Calculations on the (110) surface of Y8FeGa2 [C2/m] (14.3 Å film) with HSEsol yield a calculated energy gap of 0.00 eV.
With DFT-HSE06, we obtain for the (001) surface of MgRh4Se8 [F-43m] (10.4 Å film) (remark: doubtful: it includes the strain energy of another functional's geometry) a specific surface energy of 0.38 J/m^2.
Calculations on tetragonal CaIr$_2$In$_7$(100) surface [I4/mmm, #139] (4.6 Å thick film) with DFT-r2SCAN yield a density of electronic states g(E) within roughly 0.2 eV on either side of the Fermi level of 0.692 states/eV per atom.
Calculations on tetragonal Pd$_5$PtPb$_{14}$ [I4mm, #107] with PET-OMAD-S (machine-learned potential) yield a Debye temperature from elastic constants of 116.8 K.
Calculations on Ca replacing In (Ca$_\text{In}$) in B1 InSe (substituted fraction x = 1/16) with DFT-PBEsol yield a density of electronic states g(E) within roughly 0.4 eV on either side of the Fermi level of 0.417 states/eV per atom.
Calculations on orthorhombic Sc$_2$Ru$_3$Al [Cmmm, #65] with DFT-r2SCAN yield a ΔE$_f$ of -0.61 eV atom⁻¹.
With DFT-r2SCAN, we obtain for rhombohedral CaAuAl$_4$Ge$_2$ [R$\bar{3}$m, #166] a density of electronic states g(E) within roughly 0.4 eV on either side of the Fermi level of 0.178 states/eV per atom.
Calculations on hexagonal ZrCoC(10$\bar{1}$0) surface [P$\bar{6}$2m, #189] (20.6 Å thick film) with DFT (LDA) yield a density of electronic states g(E) within roughly 0.2 eV on either side of the Fermi level of 0.779 states/eV per atom, a spin polarization near the Fermi level of 4.22 % and a maximum local spin moment of 0.461 μB.
With DFT (LDA), we obtain for Cr replacing Sn (Cr$_\text{Sn}$) (site 1 of 2) in rhombohedral SnS$_2$ [R$\bar{3}$m, #166] (substituted fraction x = 1/12) (remark: doubtful: the run may have ended in a false, metastable or unconverged electronic or spin state) a total magnetic moment per cell of 0.000 μB and a maximum local spin moment of 0.000 μB.
With DFT-r2SCAN, we obtain for tetragonal Sc$_2$Rh$_4$Pt$_2$B(101) surface [I4/mmm, #139] (18.4 Å thick film) a mean nearest-neighbor separation of 2.227 Å, a geometric slab thickness excluding atomic radii of 16.18 Å and a minimum distance between any two atoms of 2.035 Å.
With DFT-PBEsol, we obtain for the (11-20) surface of TiTaC [P3m1] (4.6 Å film) a WF of 3.65 eV.
Calculations on Ca2BeN2 [I4/mmm] with DFT-r2SCAN yield a cell length a of 3.553 Å, a c-axis lattice parameter of 11.52 Å, a crystallographic density D$_x$ of 2.678 g/cm3, a mean nearest-neighbor separation of 1.892 Å and a minimum distance between any two atoms of 1.531 Å.